[DFT (r2SCAN)] rock-salt CdS: ΔE_f = -0.71 eV/atom; vs experiment: CdS (α, wurtzite, P63mc): formation enthalpy -34.5 kcal/mol, or -0.748 eV/atom (298 K)
[MACE-MPA-0 (machine-learned potential)] Pd2Si (space group No. 139) (remark: doubtful): ΔE_f = -0.63 eV/atom; vs experiment: Pd2Si (P-62m): formation enthalpy -240 kJ/mol, or -0.828 eV/atom (298 K)
[DFT (PBE)] Ag2GaInO4 (space group No. 10): ΔE_f = -1.07 eV/atom
[DFT (PBEsol)] NbTaW2 (space group No. 12), C2/m configuration, 67% heteroatomic pairs: ΔE_f = -0.07 eV/atom
[DFT (PBE)] Ga4Te (space group P-421c) (remark: doubtful: it includes the strain energy of another functional's geometry): ΔE_f = 0.07 eV/atom
[DFT (LDA)] chalcopyrite CuInTe2: ΔE_f = -0.23 eV/atom; vs experiment: formation enthalpy -107.1 kJ/mol
[DFT (r2SCAN)] GeLuPd (space group No. 186): ΔE_f = -0.95 eV/atom
[rSCAN] YSc2In2N5 (space group R3m) (remark: doubtful: it includes the strain energy of another functional's geometry): ΔE_f = -1.24 eV/atom
[DFT (PBE)] Co4Fe3Ge3Ni2 (space group No. 164): ΔE_f = -0.14 eV/atom
[PET-OMAD-S (machine-learned potential)] MoReS2Te2 (space group No. 31) (remark: doubtful: it includes the strain energy of another functional's geometry): ΔE_f = -0.36 eV/atom
[optB88-vdW] Pb4SSe4Sn (space group No. 12): ΔE_f = -0.63 eV/atom
[MS2] AgAuPd2Sb2 (space group No. 156) (remark: doubtful: it includes the strain energy of another functional's geometry): ΔE_f = -0.17 eV/atom